{"compound": "monoclinic HfO2", "space_group": "P21/c", "system": "Ca on Hf's site next to W on Hf's site, charge -2, spin 1, about C1 symmetry", "method": "HSE06 hybrid DFT", "spin population summed over all Ca atoms [electrons]": 0.00, "spin population summed over all Hf atoms [electrons]": 0.07, "spin population summed over all O atoms [electrons]": 0.43, "spin population summed over all W atoms [electrons]": 1.49}
{"compound": "cubic Y2O3", "space_group": "Ia-3", "system": "Ca on Y's site next to Zr on Y's site, charge +1, spin 1/2, on the Y site with 6 O at a mean 2.28 Å and the Y site with 6 O at a mean 2.28 Å, about C1 symmetry", "method": "HSE06 hybrid DFT", "spin population summed over all Ca atoms [electrons]": 0.00, "spin population summed over all O atoms [electrons]": 1.02, "spin population summed over all Y atoms [electrons]": -0.02, "spin population summed over all Zr atoms [electrons]": 0.00}